Simulation summary

compound, symmetry, case, method, remark, E_f [eV]
GeSi13, "Imm2, no. 44", "neutral V_Si defect (site 5 of 7), Ge-rich environment, 70 atoms per supercell", HSE, doubtful: it includes the strain energy of another functional's geometry, 4.1
La14YAl, P4/mmm, "neutral La vacancy (site 2 of 5), 32-atom cell, from the pure elements", GGA-PBEsol, -, 1.6
GaAl6PAs6, "R3m, no. 160", "neutral V_Al defect (site 3 of 6), 42-site supercell, all Δμ = 0 relative to the elemental phases", PET-MAD-S 1.6 (machine-learned potential), -, 4.5
FeCoNiAl, "F-43m, no. 216", "neutral Ni_Fe defect, 32-site supercell, all Δμ = 0 relative to the elemental phases", LDA, doubtful: it includes the strain energy of another functional's geometry, -0.1
TiTaRu6, "P4/mmm, no. 123", "neutral V_Ta defect, 32-site supercell, all Δμ = 0 relative to the elemental phases", N12, doubtful: it includes the strain energy of another functional's geometry, 4.1
SrAgBiSe3, "P21/m, no. 11", "neutral V_Bi defect, 24-site supercell, all Δμ = 0 relative to the elemental phases", GGA-PBEsol, -, 3.3
CrNi6Sb, "P4/mmm, no. 123", "neutral V_Ni defect (next to 4 Cr and 8 Ni), 32-site supercell, all Δμ = 0 relative to the elemental phases", GGA-PBEsol, -, 2.2
InSn2Se4, "I-42d, no. 122", "neutral V_In defect, 28-site supercell, all Δμ = 0 relative to the elemental phases", HSE, doubtful: it includes the strain energy of another functional's geometry, 2.1